{"formula": "Sn2PtS3Se3", "sg": "Cm", "case": "sheet, 2 layers", "xc": "r²SCAN", "directional harmonic mean hole mass ⟨1/m_h*⟩⁻¹ [mₑ]": 0.412}
{"formula": "rhombohedral BaSrZr2O6", "sg": "R3m", "xc": "r²SCAN", "remark": "doubtful", "directional harmonic mean hole mass ⟨1/m_h*⟩⁻¹ [mₑ]": 1.301}
{"formula": "monoclinic TeSe11", "sg": "C2", "xc": "rVV10", "remark": "doubtful", "directional harmonic mean hole mass ⟨1/m_h*⟩⁻¹ [mₑ]": 0.270}
{"formula": "triclinic ZrGe2Si3O12", "sg": "P1", "xc": "r²SCAN", "remark": "doubtful", "directional harmonic mean hole mass ⟨1/m_h*⟩⁻¹ [mₑ]": 7.221}
{"formula": "rhombohedral In2SeS", "sg": "R3m", "case": "2D sheet, 1-layer slab", "xc": "LDA", "directional harmonic mean hole mass ⟨1/m_h*⟩⁻¹ [mₑ]": 3.625}
{"formula": "Zr8S12TeSe3", "case": "2D sheet", "xc": "r²SCAN", "directional harmonic mean hole mass ⟨1/m_h*⟩⁻¹ [mₑ]": 0.227}
{"formula": "monoclinic Hf3ZrS5Se3", "sg": "Pm", "xc": "LDA", "directional harmonic mean hole mass ⟨1/m_h*⟩⁻¹ [mₑ]": 0.271}
{"formula": "monoclinic In2Ga2AlP2As3", "sg": "Cm", "xc": "PBEsol", "directional harmonic mean hole mass ⟨1/m_h*⟩⁻¹ [mₑ]": 0.115, "excess enthalpy over a mechanical mixture of Cm In4AlP2As3 and Cm Ga4AlP2As3 [meV/atom]": 11.09}
{"formula": "triclinic Mg6ZnCdS8", "sg": "P-1", "xc": "PBEsol", "remark": "doubtful: it relaxed to a cell whose proportions differ from the given one's by over 8%", "directional harmonic mean hole mass ⟨1/m_h*⟩⁻¹ [mₑ]": 0.678, "excess enthalpy over a mechanical mixture of C2/m Mg3ZnS4 and C2/m Mg3CdS4 [meV/atom]": 3.727}
{"formula": "Mg2PCl", "sg": "P-6m2", "xc": "PBE", "remark": "doubtful", "directional harmonic mean hole mass ⟨1/m_h*⟩⁻¹ [mₑ]": 0.649}
{"formula": "tetragonal Li3Cl2I", "sg": "I4/mmm", "xc": "LAK", "directional harmonic mean hole mass ⟨1/m_h*⟩⁻¹ [mₑ]": 0.665}
{"formula": "monoclinic Al12SbP3As8", "sg": "Cm", "xc": "LDA", "directional harmonic mean hole mass ⟨1/m_h*⟩⁻¹ [mₑ]": 0.250}
{"formula": "rhombohedral Li2TaNbO6", "sg": "R-3", "xc": "PBEsol", "directional harmonic mean hole mass ⟨1/m_h*⟩⁻¹ [mₑ]": 1.680, "Hill-averaged shear modulus G_H [GPa]": 99.19, "VRH Young's modulus [GPa]": 242.9, "elastic stiffness coefficient c11 [GPa]": 268.7, "elastic stiffness coefficient c12 [GPa]": 50.54}
{"formula": "4H-GaSe", "case": "2D sheet, 1-layer slab", "xc": "r2SCAN+D4", "directional harmonic mean hole mass ⟨1/m_h*⟩⁻¹ [mₑ]": 2.765}
{"formula": "tetragonal Na2K2H3Cl", "sg": "I4/mmm", "xc": "PBEsol", "directional harmonic mean hole mass ⟨1/m_h*⟩⁻¹ [mₑ]": 1.111, "ω_max(Γ) of the simulation cell [cm-1]": 813.3}
{"formula": "YGaAl2O6", "sg": "R3", "xc": "LDA", "directional harmonic mean hole mass ⟨1/m_h*⟩⁻¹ [mₑ]": 2.051}
{"formula": "orthorhombic In6P4SbAs", "sg": "C222", "xc": "r²SCAN", "directional harmonic mean hole mass ⟨1/m_h*⟩⁻¹ [mₑ]": 0.104, "Hill-averaged shear modulus G_H [GPa]": 30.65, "VRH Young's modulus [GPa]": 78.80, "excess enthalpy over a mechanical mixture of I-4m2 In3P2As and I-4m2 In3P2Sb [meV/atom]": 2.640, "Voigt-Reuss-Hill Poisson ratio ν_VRH": 0.286, "empirically estimated Vickers hardness [GPa]": 4.627}
{"formula": "Hf2ZrSnO8", "sg": "Pm", "xc": "LDA", "remark": "doubtful", "directional harmonic mean hole mass ⟨1/m_h*⟩⁻¹ [mₑ]": 1.528}
{"formula": "orthorhombic CdAgAsO4", "sg": "Cmcm", "xc": "r²SCAN", "directional harmonic mean hole mass ⟨1/m_h*⟩⁻¹ [mₑ]": 1.732}
{"formula": "monoclinic Sc5InN6", "sg": "C2/m", "xc": "PBE", "directional harmonic mean hole mass ⟨1/m_h*⟩⁻¹ [mₑ]": 0.459, "Hill-averaged shear modulus G_H [GPa]": 134.6, "VRH Young's modulus [GPa]": 327.1}
{"formula": "In2AlPAs2", "sg": "Cm", "xc": "LDA", "directional harmonic mean hole mass ⟨1/m_h*⟩⁻¹ [mₑ]": 0.119, "Hill-averaged shear modulus G_H [GPa]": 34.49, "VRH Young's modulus [GPa]": 88.84, "Voigt-Reuss-Hill Poisson ratio ν_VRH": 0.288, "empirically estimated Vickers hardness [GPa]": 5.207}
{"formula": "orthorhombic LiFeF4", "sg": "Cmmm", "xc": "PBE", "remark": "not the ground state; doubtful", "directional harmonic mean hole mass ⟨1/m_h*⟩⁻¹ [mₑ]": 2.361}
{"formula": "rhombohedral La2AlGaO6", "sg": "R-3", "xc": "LDA", "remark": "doubtful", "directional harmonic mean hole mass ⟨1/m_h*⟩⁻¹ [mₑ]": 1.665}
{"formula": "Be2CdZnTeSe3", "sg": "Cm", "xc": "revPBE+D3", "directional harmonic mean hole mass ⟨1/m_h*⟩⁻¹ [mₑ]": 0.313, "excess enthalpy over a mechanical mixture of Cm Be2CdZnTe4 and Cm Be2CdZnSe4 [meV/atom]": -0.783}